[HSE] ordered Ga0.25Al0.25In0.5As0.5P0.25Sb0.25 (Pm, monoclinic): hole mass (harmonic mean over directions) = 0.118 m_e, energy of mixing from GaAl3As2PSb and GaIn3As2PSb in the Pm structure = -7.624 meV/atom